Simulation summary

| compound | space group | system | method | result |
|---|---|---|---|---|
| LaMgKH₆ | P3m1 | - | MACE-MPA-0 (machine-learned potential) | volume 11.7 A^3/atom |
| ReMn₂CoO₆ | P1̄ | - | PBE+U | E_form -1.85 eV atom⁻¹ |
| CuPb₂TeO₆ | I4/m | +2% biaxial strain in the (001) plane, other dimensions held | r2SCAN meta-GGA | mean NN distance 2.108 Å; shortest O–neighbor distance in the first coordination shell 1.930 Å; maximum distance from O to its first-shell neighbors 2.015 Å |
| ordered Ga₀.₇₅Al₀.₂₅As | Cm | +1% biaxial strain in the (001) plane, other dimensions held | GFN1-xTB (tight binding) | strain energy per atom 1.793 meV per atom; mean in-plane normal stress in the tension-positive convention 1.203 GPa |
| SnAl₂O₅ | Pnma | - | MACE-MPA-0+D3(BJ) (machine-learned potential) | lowest ω_opt(Γ) (< 0 if imaginary) -83.68 cm-1 |
| Cd4SnSiO8 | P2/m | on the lattice of Zn4SnSiO8 | AM05 | theoretical smallest direct gap 1.358 eV |
| ordered In₀.₁₂₅Ga₀.₈₇₅Sb | P3m1 | - | PET-MAD-S 1.6+D3(BJ) (machine-learned potential) | E_form -0.19 eV atom⁻¹ |
| Ni₂Au | Immm | - | MACE-MPA-0 (machine-learned potential) | lowest ω_opt(Γ) (< 0 if imaginary) 115.2 cm-1 |